When a surface W atom (bonded to 10 W, and to Mo and Cl of the adsorbate; 0.1 Å above the adsorbate-free surface's top heavy atom; one of 4 alike) beside the adsorbed product of the step MoCl4* → MoCl3* + Cl* (earlier: MoCl5 dissociates at its bond to Cl) on adsorbate-free W(110) (adsorbed at an areal density of 0.88/nm²) is calculated with r2SCAN on r2SCAN+rVV10 geometries (remark: the product may have lower forms), the ground-state Bader charge of W is 0.15 e, the final-state Bader charge of W, including the core-hole charge is -0.44 e and the range of initial-state W 4f7/2 core-level shifts among like atoms (max − min) is 0.13 eV.